First-principles data

Calculations on V$_2$Al$_2$O$_7$ (space group C2/c) with r2SCAN+U (remark: the magnetic order is undecided) yield a max. atomic moment of 0.77 μB, a magnetization of 0.19 T and an energy gain of the FM state over the most stable alternative spin configuration of 0.0 meV per magnetic atom.

Calculations on LiWMoO$_{11}$P$_2$ (space group Cm) with r2SCAN+U yield a max. atomic moment of 0.42 μB, a magnetization of 0.00 T and an energy gain of the FM state over the most stable alternative spin configuration of -2 meV per magnetic atom.

With r2SCAN+U, we obtain for VTi$_{16}$Fe$_{12}$Ca$_3$O$_{48}$ (space group R3) (remark: the magnetic order is undecided) a max. atomic moment of 3.43 μB, a magnetization of 0.38 T and an energy gain of the FM state over the most stable alternative spin configuration of -2 meV per magnetic atom.

With r²SCAN, we obtain for Ni$_7$Mn (space group Fm-3m) a max. atomic moment of 3.51 μB, a magnetization of 1.15 T, a magnitude of the spin polarization at the Fermi level of 67 % and an energy gain of the FM state over the most stable alternative spin configuration of 87 meV per magnetic atom.

With r2SCAN+U, we obtain for W$_2$CoLi$_2$O$_8$ (space group P-1) a max. atomic moment of 2.61 μB, a magnetization of 0.00 T and an energy gain of the FM state over the most stable alternative spin configuration of -3 meV per magnetic atom.

With r²SCAN, we obtain for Mn5Ga (space group C2/m) a max. atomic moment of 3.77 μB, a magnetization of 0.00 T, a magnitude of the spin polarization at the Fermi level of 0.00 % and an energy gain of the FM state over the most stable alternative spin configuration of -168 meV per magnetic atom.

With r²SCAN, we obtain for PtCo$_7$ (space group Fm-3m) a max. atomic moment of 2.04 μB, a magnetization of 1.74 T, a magnitude of the spin polarization at the Fermi level of 68 % and an energy gain of the FM state over the most stable alternative spin configuration of 128 meV per magnetic atom.

With r²SCAN, we obtain for WHf$_7$Zn$_{16}$O$_{32}$ (space group C2/m) (remark: the magnetic order is undecided) a max. atomic moment of 0.93 μB, a magnetization of 0.03 T and an energy gain of the FM state over the most stable alternative spin configuration of 0.0 meV per magnetic atom.

With r²SCAN, we obtain for CuBF$_5$ (space group C2/c) a max. atomic moment of 0.76 μB, a magnetization of 0.00 T and an energy gain of the FM state over the most stable alternative spin configuration of -17 meV per magnetic atom.

Calculations on Mn2Fe3Ga3 (space group C2/m) with r²SCAN yield a max. atomic moment of 3.33 μB, a magnetization of 0.30 T, a magnitude of the spin polarization at the Fermi level of 20 % and an energy gain of the FM state over the most stable alternative spin configuration of -14 meV per magnetic atom.

With r²SCAN, we obtain for Bi$_4$Ge$_5$IrO$_{18}$ (space group Pm) a max. atomic moment of 1.14 μB and a magnetization of 0.08 T.

With r2SCAN+U, we obtain for Fe$_2$Te$_4$O$_{11}$ (space group P2$_1$/c) a max. atomic moment of 3.96 μB, a magnetization of 0.00 T and an energy gain of the FM state over the most stable alternative spin configuration of -18 meV per magnetic atom.

With r²SCAN, we obtain for Rb$_3$O$_4$F (space group Immm) (remark: the magnetic order is undecided) a max. atomic moment of 0.34 μB, a magnetization of 0.14 T and an energy gain of the FM state over the most stable alternative spin configuration of 0.0 meV per magnetic atom.

Calculations on WIn$_{15}$Se$_{16}$S$_8$ (space group Cm) with r2SCAN+rVV10 yield a max. atomic moment of 0.59 μB and a magnetization of 0.01 T.

Calculations on NbPt (space group Pmma) with r²SCAN yield a max. atomic moment of 0.39 μB, a magnetization of 0.00 T, a magnitude of the spin polarization at the Fermi level of 0.00 % and an energy gain of the FM state over the most stable alternative spin configuration of -5 meV per magnetic atom.

With PBE0, we obtain for CuCaBa$_4$Si$_8$B$_4$O$_{28}$ (space group Fmm2) (remark: the magnetic order is undecided) a max. atomic moment of 0.78 μB and a magnetization of 0.02 T.

With r2SCAN+rVV10, we obtain for normal spinel manganese gallate a max. atomic moment of 3.97 μB, a magnetization of 0.00 T and an energy gain of the FM state over the most stable alternative spin configuration of -36 meV per magnetic atom. Measurements on it find an ordered moment of 3.6 μB (cubic, for Mn, 4.2 K).

Calculations on VCuP$_2$Se$_6$ (space group P1) with r2SCAN+rVV10 (remark: the magnetic order is undecided) yield a max. atomic moment of 1.92 μB, a magnetization of 0.10 T and an energy gain of the FM state over the most stable alternative spin configuration of 1 meV per magnetic atom.

Calculations on Y$_2$SrO$_2$ (space group I4/mmm) with r2SCAN+rVV10 (remark: the magnetic order is undecided) yield a max. atomic moment of 0.12 μB, a magnetization of 0.02 T and a magnitude of the spin polarization at the Fermi level of 10 %.

With r2SCAN+rVV10, we obtain for NiCu2 (space group P-3m1) (remark: the magnetic order is undecided) a max. atomic moment of 0.40 μB, a magnetization of 0.00 T, a magnitude of the spin polarization at the Fermi level of 0.00 % and an energy gain of the FM state over the most stable alternative spin configuration of -1 meV per magnetic atom.

With r2SCAN+rVV10, we obtain for KFeH4P4O14 (space group P-1) a max. atomic moment of 4.01 μB, a magnetization of 0.00 T and an energy gain of the FM state over the most stable alternative spin configuration of -4 meV per magnetic atom.

Calculations on Sn$_3$Fe$_2$Mn (space group Cmmm) with r²SCAN yield a max. atomic moment of 3.27 μB, a magnetization of 0.79 T, a magnitude of the spin polarization at the Fermi level of 14 % and an energy gain of the FM state over the most stable alternative spin configuration of 9 meV per magnetic atom.

With r²SCAN, we obtain for CoAl24B7N32 (space group P1) (remark: the magnetic order is undecided) a max. atomic moment of 2.60 μB, a magnetization of 0.07 T and an energy gain of the FM state over the most stable alternative spin configuration of 0.0 meV per magnetic atom.

With r²SCAN, we obtain for Ni$_5$SiS$_2$ (space group I4/mmm) (remark: the magnetic order is undecided) a max. atomic moment of 0.29 μB, a magnetization of 0.00 T, a magnitude of the spin polarization at the Fermi level of 0.00 % and an energy gain of the FM state over the most stable alternative spin configuration of -2 meV per magnetic atom.